r²SCAN with hybrid band edges predicts that GaN with an a-Nd₀.₆Hf₀.₄O₁.₇ overlayer (remark: a learned potential made the glass; this method failed a lab check: barrier for electrons; 4f levels left out) has an electron tunneling barrier of 1.751 eV.

r²SCAN with HSE06 band edges gives Si(111) covered by ScSi, with segregated As (remark: this method failed its lab check) a Schottky barrier height for electrons of 0.38 eV and a Schottky barrier height for holes of 0.74 eV.

r²SCAN+rVV10 with HSE06 band edges gives Ni₃Sn₄(100) (C2/m)/ZnSiN₂(120) (Pna2₁) (remark: this method failed a lab check: a barrier's change between two metals on one substrate) a Schottky barrier height for electrons of 2.58 eV and a Schottky barrier height for holes of 2.30 eV.

r2SCAN gives interfacial germanium impurity on silicon lattice sites, epitaxial CoSi₂(111) on Si(111), type B (1.95×10¹⁴ atoms/cm²) (remark: an idealized interface; this method failed its lab check) an n-type Schottky barrier height of 0.51 eV and a p-type Schottky barrier height of 0.27 eV.

r²SCAN with HSE06 band edges gives Si(110) covered by V₃Si, with segregated Ge (remark: this method failed its lab check) a Schottky barrier height for electrons of 0.42 eV and a Schottky barrier height for holes of 0.70 eV.

r²SCAN with HSE06 band edges predicts that O-terminated diamond(111) covered by Ta (remark: this method failed its lab check) has a Schottky barrier height for electrons of 3.21 eV and a Schottky barrier height for holes of 2.09 eV.

r²SCAN with HSE06 band edges gives CdS(000-1) covered by Zr (remark: this method failed a lab check: a barrier's change between two contacts on one III–V crystal; this method failed a lab check: a barrier's change between two nitrides or other such compounds on Si or Ge) a Schottky barrier height for electrons of -0.45 eV and a Schottky barrier height for holes of 2.62 eV.

r²SCAN with HSE06 band edges gives AlN(10-10) covered by ScH₂ (remark: this method failed its lab check) a Schottky barrier height for electrons of 2.34 eV and a Schottky barrier height for holes of 3.27 eV.

r²SCAN+rVV10 with HSE06 band edges predicts that LaRh(001) (Cmcm)/MoO₃(100) (Pnma) (remark: this method failed a lab check: a barrier's change between two metals on one substrate) has a Schottky barrier height for electrons of 0.17 eV and a Schottky barrier height for holes of 3.03 eV.

r²SCAN with hybrid band edges predicts that 4H-SiC with an a-Hf₀.₈Be₀.₂O₁.₈ overlayer (remark: a learned potential made the glass; this method failed a lab check: barrier for electrons) has an electron tunneling barrier of 1.034 eV.

r²SCAN with HSE06 band edges gives In₂AsP(001) covered by AuAl₂ (remark: this method failed a lab check: a barrier's change between two contacts on one III–V crystal; this method failed a lab check: a barrier's change between two nitrides or other such compounds on Si or Ge) a Schottky barrier height for electrons of -0.33 eV and a Schottky barrier height for holes of 1.08 eV.

r²SCAN with HSE06 band edges predicts that InGaP₂(110) covered by PdH (remark: this method failed its lab check) has a Schottky barrier height for electrons of 0.95 eV and a Schottky barrier height for holes of 0.78 eV.